crystal & symmetry & case & method & remark & result & expt. \\
\hline
cubic Sn4Ir4Sr3 & I-43m & - & PBE & - & net magnetic moment μ 0.00 μB per atom & - \\
orthorhombic Pt2AgCs3Te4 & Immm & - & r2SCAN & - & average volume per atom 34.9 Å³/atom & - \\
tetragonal Os2PaSi2 & I4/mmm & - & r2SCAN & - & average volume per atom 16.6 Å³/atom & - \\
trigonal sulfur trioxide & P3_1 & - & r2SCAN+rVV10 & - & D_calc 2.59 g/cm³; energy above the convex hull of competing phases 24 meV/atom; crystal binding energy relative to isolated atoms 4.05 eV/atom & SO3 (phase not stated): cohesive energy 1480.8 kJ/mol, or 3.8369 eV per atom (enthalpy of atomisation at 298.15 K); SO3 (γ, Pna21): density 2.29 g/cm³ \\
Zr5O & P-3 & - & r2SCAN & - & heat of formation -0.97 eV/atom & - \\
orthorhombic sodium alanate & Cmcm & - & PBE & - & bulk modulus K 9 GPa & - \\
orthorhombic MoV4BC4 & Cmcm & nonmagnetic calculation & PBE & - & bulk modulus K 299 GPa & - \\
monoclinic ScBiSe3 & C2/m & - & r2SCAN+rVV10 & - & net magnetic moment μ 0.00 μB per atom & - \\
tetragonal Zn2Mg7Y7La4 & P4mm & - & r2SCAN & - & D_calc 4.35 g/cm³; crystal binding energy relative to isolated atoms 3.12 eV/atom & - \\
tetragonal dichlorine monoxide & I4_1/amd & - & r2SCAN+D4 & - & heat of formation 0.16 eV/atom & - \\
KClO4 & I41/a & - & r2SCAN & - & net magnetic moment μ 0.00 μB per atom & - \\
cubic beryllium chromite & Fd-3m & - & r2SCAN+U & - & maximum on-site magnetic moment 2.38 μB; magnetization 0.00 T; energy of the lowest non-ferromagnetic order relative to the ferromagnetic state -128 meV per magnetic atom & BeCr2O4 (Pnma): ordered moment 1.55 μB (for Cr, 4.2 K, Cr I site) \\
tetragonal MnKRb2Cl5 & P4/mmm & - & r2SCAN+rVV10 & - & net magnetic moment μ 0.00 μB per atom & - \\
Tb3SnN & Pm-3m & - & r2SCAN & 4f moments left out & net magnetic moment μ 0.00 μB per atom & - \\
tetragonal MnThSi3 & I4mm & - & r2SCAN & - & net magnetic moment μ 0.22 μB per atom & - \\
La2CdAl3 & Pmm2 & - & PBEsol & - & D_calc 5.44 g/cm³; total density of states (TDOS) at E_F 0.86 per eV per atom & - \\
cubic RhNaO2 & Fd-3m & - & r2SCAN & - & optical dielectric constant calculated with r2SCAN 5.96 & - \\
Tm2Pd2Pb & P4/mbm & - & PBE & - & D_calc 11.40 g/cm³; energy above the convex hull of competing phases -44 meV/atom; total density of states (TDOS) at E_F 0.53 per eV per atom & - \\
monoclinic ZrBeN2 & P2_1/c & - & PBE & - & net magnetic moment μ 0.00 μB per atom & - \\
orthorhombic Y2LuO4I & Cmc2_1 & - & HSE06 & - & heat of formation -3.37 eV/atom & - \\
ScRu4Si3 & I4/mmm & - & r2SCAN & - & average volume per atom 13.1 Å³/atom & - \\
orthorhombic Cu2SrO3 & Cmmm & u: 9.9, double counting: following, kelvin: 600 & PBEsol+DMFT at 600 K with U = 9.9 eV, paramagnetic & - & maximum persistent local magnetic moment along one axis in the paramagnetic state (DMFT) 0.8 μB; largest single-axis instantaneous local moment from dynamical mean-field theory 0.93 μB & - \\
hexagonal TiZrS2 & P-6m2 & - & r2SCAN & - & heat of formation -1.73 eV/atom & - \\
rhombohedral TaLiOS & R-3m & - & r2SCAN & - & modulus of rigidity (G) 82.1 GPa; tensile modulus 202 GPa & - \\